ScCu3In2O6 (C2/m), +0.8% biaxial strain in the (001) plane
functional: GGA-PBEsol
energy relative to the unstrained cell: 0.790 meV/atom
mean in-plane stress, positive in tension: 1.423 GPa

Ge₉Si (R3m), uniaxially strained by -2% along [112̄0]
functional: GFN1-xTB (tight binding)
energy relative to the unstrained cell: 2.967 meV/atom
uniaxial stress, positive in tension: -1.991 GPa

Re3B (Cmcm), -2.4% uniaxial strain along [100]
functional: GGA-PBE
remark: doubtful
energy relative to the unstrained cell: 10.23 meV/atom

NiS (Fm3̄m), (001) in-plane biaxial strain of +1%, no out-of-plane cell relaxation
functional: WC
remark: doubtful: it includes the strain energy of another functional's geometry
energy relative to the unstrained cell: 1.585 meV/atom

AlGa₅P₆ (Cm), under biaxial strain of -1% in the (100) plane
functional: GGA-PBE
energy relative to the unstrained cell: 2.607 meV/atom
mean in-plane stress, positive in tension: -1.894 GPa

Fe5Co3Ni2 (Cmmm), +2% biaxial strain in the (001) plane, other dimensions held
functional: EAM (force field)
energy relative to the unstrained cell: 7.853 meV/atom
mean in-plane stress, positive in tension: 5.322 GPa

Fe₄In₂NbTa (R3̄m), under biaxial strain of -1.2% in the (0001) plane
functional: revPBE
energy relative to the unstrained cell: 5.134 meV/atom
mean in-plane stress, positive in tension: -4.456 GPa

Ga3TeSeS, sheet, +0.75% biaxial strain in its plane
functional: r²SCAN
energy relative to the unstrained cell: 0.908 meV/atom
mean in-plane stress, positive in tension: 0.708 N/m
hole mass (harmonic mean over directions): 2.821 m_e

Br₂Sn (Pnma), under biaxial strain of -2.4% in the (001) plane
functional: vdW-DF-C09
energy relative to the unstrained cell: 3.632 meV/atom
mean in-plane stress, positive in tension: -0.849 GPa

Ag₂Au₃Sn (C2/m), under biaxial strain of -1.2% in the (001) plane
functional: MACE-MPA-0 (machine-learned potential)
energy relative to the unstrained cell: 2.205 meV/atom
mean in-plane stress, positive in tension: -1.575 GPa

As₂GaIn (P3m1), under biaxial strain of +1.5% in the (112̄0) plane
functional: GGA-PBE
energy relative to the unstrained cell: 3.767 meV/atom
mean in-plane stress, positive in tension: 1.617 GPa

AlGa₄InP₆ (Cm), under biaxial strain of +1% in the (100) plane
functional: PET-OMAD-S (machine-learned potential)
energy relative to the unstrained cell: 1.968 meV/atom
mean in-plane stress, positive in tension: 1.488 GPa

BaLaO₆PPb (F4̄3m), under biaxial strain of +3% in the (001) plane
functional: CHGNet 0.3.0 (machine-learned potential)
energy relative to the unstrained cell: 16.71 meV/atom
mean in-plane stress, positive in tension: 6.065 GPa

Si₃Sn (P4̄m2), uniaxially strained by +2.25% along [110]
functional: GGA-PBE
energy relative to the unstrained cell: 3.419 meV/atom
uniaxial stress, positive in tension: 2.088 GPa

spinel Ga₂O₄Zn, uniaxially strained by +2% along [111]
functional: GFN1-xTB (tight binding)
energy relative to the unstrained cell: 1.780 meV/atom
uniaxial stress, positive in tension: 2.485 GPa

As₄CaMgZn₄ (P2/m), applied [100]–[010] shear of +0.75%
functional: GGA-PBEsol
energy relative to the unstrained cell: 0.077 meV/atom
shear stress: 0.169 GPa

Co₇Fe₂Ni (P3m1), (0001) in-plane biaxial strain of +4.5%, no out-of-plane cell relaxation
functional: MEAM (force field)
energy relative to the unstrained cell: 56.07 meV/atom
mean in-plane stress, positive in tension: 15.87 GPa

O₇Y₂Zr₂ pyrochlore, under biaxial strain of -2.4% in the (001) plane
functional: r²SCAN
energy relative to the unstrained cell: 17.36 meV/atom
mean in-plane stress, positive in tension: -9.113 GPa

Si₅Sn₇ (P3m1), +2.4% axial strain along [112̄0] at fixed cross-section
functional: GGA-PBEsol
energy relative to the unstrained cell: 3.962 meV/atom
uniaxial stress, positive in tension: 1.817 GPa

BaAg2TiSe4 (I222), -2% biaxial strain in the (010) plane
functional: GGA-PBE
energy relative to the unstrained cell: 3.139 meV/atom
mean in-plane stress, positive in tension: -0.892 GPa

monoclinic O₃W (P2₁/c), (001) in-plane biaxial strain of +4.5%, no out-of-plane cell relaxation
functional: PET-OMat-S (machine-learned potential)
remark: doubtful
energy relative to the unstrained cell: 56.72 meV/atom
mean in-plane stress, positive in tension: 10.70 GPa

FeNbTe₄ (Pm), under biaxial strain of -1.5% in the (001) plane
functional: rev-vdW-DF2
remark: doubtful
energy relative to the unstrained cell: 4.099 meV/atom

Mg4Se3Te (Cm), -1.5% biaxial strain in the (001) plane
functional: PET-MAD-S 1.6 (machine-learned potential)
energy relative to the unstrained cell: 2.468 meV/atom
mean in-plane stress, positive in tension: -0.956 GPa

Ba2BiTaO6 (C2/m), -1.5% biaxial strain in the (100) plane, other dimensions held
functional: GGA-PBEsol
energy relative to the unstrained cell: 8.331 meV/atom
mean in-plane stress, positive in tension: -5.559 GPa

BiSbTe₃ (P2/m), +3% axial strain along [010] at fixed cross-section
functional: vdW-DF-cx
remark: doubtful
energy relative to the unstrained cell: 6.407 meV/atom

GeIrPdSi (Pm), under biaxial strain of -2.4% in the (100) plane
functional: MACE-MPA-0 (machine-learned potential)
energy relative to the unstrained cell: 15.98 meV/atom
mean in-plane stress, positive in tension: -7.113 GPa

CoNiSi₄ (R3̄m), under biaxial strain of +1% in the (0001) plane
functional: PET-OMat-S (machine-learned potential)
energy relative to the unstrained cell: 1.850 meV/atom
mean in-plane stress, positive in tension: 2.307 GPa

GeO₄Sn (Cmmm), under biaxial strain of -3% in the (010) plane
functional: CHGNet 0.3.0 (machine-learned potential)
energy relative to the unstrained cell: 33.50 meV/atom
mean in-plane stress, positive in tension: -17.35 GPa

monoclinic HfO₂, uniaxially strained by +3% along [100]
functional: GGA-PBE
energy relative to the unstrained cell: 7.790 meV/atom
uniaxial stress, positive in tension: 7.320 GPa

SiGe (Pmma), +3.6% uniaxial strain along [001]
functional: HSE
remark: doubtful: it includes the strain energy of another functional's geometry
energy relative to the unstrained cell: 18.58 meV/atom

IrMn₃N (Pm3̄m), (001) in-plane biaxial strain of +1%, no out-of-plane cell relaxation
functional: SevenNet-0 (machine-learned potential)
energy relative to the unstrained cell: 1.843 meV/atom
mean in-plane stress, positive in tension: 2.741 GPa

ClIn₅S₅ (P2₁/m), under biaxial strain of +1.5% in the (001) plane
functional: GGA-PBE
energy relative to the unstrained cell: 1.785 meV/atom
mean in-plane stress, positive in tension: 0.775 GPa